{"formula": "(100) tetragonal PdZn3 surface", "sg": "I4/mmm", "case": "3.7 Å thin film", "xc": "r2SCAN+SOC", "remark": "doubtful: it includes the strain energy of another functional's geometry", "surface energy [J/m2]": 1.38}
{"formula": "(110) tetragonal Sc3Rh2Al surface", "sg": "P4/mmm", "case": "9.1 Å thin film", "xc": "PBEsol", "surface energy [J/m2]": 1.62}
{"formula": "tetragonal MgZr2Al", "sg": "P4/mmm", "case": "neutral Zr vacancy defect, 36-atom supercell", "xc": "r2SCAN", "mean outward shift of the defect site's first shell of neighbours [Å]": -0.020, "largest shift of a host atom [Å]": 0.119}
{"formula": "TiAuZn2", "sg": "F-43m", "case": "(110) surface, 8.8 Å film", "xc": "PBEsol", "density of states within about 0.2 eV of the Fermi level [states/eV per atom]": 0.626}
{"formula": "rock-salt HfC", "sg": "Fm-3m", "case": "Gd substituting for Hf, 1 in 16", "xc": "PBEsol", "substitution energy [eV]": 2.41}
{"formula": "trigonal Ca2MgO3", "sg": "P-3m1", "xc": "r2SCAN+D3(BJ)", "mean electron mass [m_e]": 0.68}
{"formula": "(001) cubic CmAs surface", "sg": "Fm-3m", "case": "14.5 Å thin film", "xc": "LDA", "remark": "doubtful: it includes the strain energy of another functional's geometry", "surface energy [J/m2]": 0.90}
{"formula": "trigonal TeP2O6F2", "sg": "P-3", "xc": "N12-SX", "theoretical band gap [eV]": 5.37}
{"formula": "monoclinic TaMoS3Te", "sg": "P2/m", "case": "Sb dopant on a Mo site, 1 of 4 replaced", "xc": "rMS-RPBEl", "remark": "doubtful: it includes the strain energy of another functional's geometry", "substitution energy [eV]": 3.66}
{"formula": "NiAuIn4", "sg": "P4/mmm", "case": "(101) surface, 3.7 Å film", "xc": "HSE12", "theoretical band gap [eV]": 0.00}
{"formula": "HgTl2SnI4", "sg": "C2/m", "case": "(010) surface, 4.6 Å film", "xc": "HSE06", "theoretical smallest direct gap [eV]": 3.002}
{"formula": "tetragonal Ga2GeS", "sg": "I-42d", "xc": "PBEsol", "volume [Å³/atom]": 22.2}
{"formula": "(001) monoclinic InGaTe3 surface", "sg": "P2_1/c", "case": "22.1 Å thin film", "xc": "rMS-RPBEl", "remark": "doubtful: it includes the strain energy of another functional's geometry", "surface energy [J/m2]": 0.19}
{"formula": "cubic RhPS", "sg": "P2_13", "xc": "HSE06", "volume [Å³/atom]": 14.8}
{"formula": "(10-11) trigonal Mo2Al surface", "sg": "P-3m1", "case": "8.8 Å thin film", "xc": "PBEsol", "density of states within about 0.2 eV of the Fermi level [states/eV per atom]": 0.689}
{"formula": "triclinic Cs4Se2TeS3", "sg": "P1", "xc": "rSCAN", "remark": "doubtful: it includes the strain energy of another functional's geometry", "energy of formation [eV/atom]": -0.92}